First-principles data

* Pd in fcc Rh at the Σ = 11 symmetric tilt boundary, GB plane (113), rotation axis [1-10], replacing Rh at the most open boundary site, coverage of one solute atom per 0.84 nm²: r²SCAN (remark: this method missed its lab check) dopant or impurity segregation energy, bulk Rh substitutional site as zero (negative if trapped) -0.17 eV
* copper at the coincidence-lattice interface between Rh(111) and the N-terminated (000-1) face of wurtzite-structure AlN, Γ = 1/0.75 atoms/nm², 4:3 interface supercell, twisted by 30°, AlN lattice strained -0.1% and -0.1%: r²SCAN (remark: not checked against measurements; an idealized interface, with no sites tried inside the AlN) solute binding energy at the most stable site relative to a substitutional site in bulk Rh, negative if bound -0.51 eV
* interfacial Ta in the Rh(111)/Si3N4(0001) coincidence interface (beta polymorph of Si3N4), solute on an Rh site, 0.9 Å from the interface, 1.56 nm²/solute, 25:3 matched surface cells, rotated 30°, Si3N4 strained by 2%/2%: r²SCAN (remark: not checked against measurements; an idealized interface, with no sites tried inside the Si3N4) dopant or impurity segregation energy, bulk Rh substitutional site as zero (negative if trapped) -0.55 eV